First-principles data

When F at the O position (F_O) in baddeleyite-type hafnium oxide (O site in a shell of 3 Hf, mean radius 2.08 Å, charge states +1 and 0 with net moments of 0 μB and 1 μB respectively) is calculated with HSE06 (remark: such energies were too low in their lab check), the E_abs for electron photoemission to the conduction band from q = 0 (vertical) is 1.20 eV.